Calculations on an In atom (neighbours O at 2.09, 2.12, 2.13 and 2.24 Å; H at 2.12 Å; nearest metal Ga at 3.27 Å; 2.12 Å from the defect) at an O vacancy holding one H (charge 0; as H on metal; the missing O was bonded to 3 In and 1 Zn; nearest metals Zn at 1.8 Å, In at 1.9 Å, In at 2.3 Å, In at 2.3 Å and Ga at 3.5 Å) in InGaZnO4 with an amorphous structure with LAK on r2SCAN geometries (remark: not checked against measurements; a learned potential made the glass; it may ionize in a larger cell; the isotropic part lacks core polarization; this form is never the stable one in HSE06) yield an isotropic ¹¹⁵In hyperfine coupling of 319 MHz, a principal ¹¹⁵In hyperfine value (smallest in size) of 301 MHz, a principal ¹¹⁵In hyperfine value (middle in size) of 302 MHz and a principal ¹¹⁵In hyperfine value (largest in size) of 354 MHz.